Computed values

Crystal	Symmetry	Method	ΔHf [eV per atom]
Ga2GeO5	Pnnm	r²SCAN	-2.0